DFT results

We ran MACE-MPA-0 (machine-learned potential) on InAl7N5AsP2 in Pm and found that its heat of formation is -0.73 eV/atom.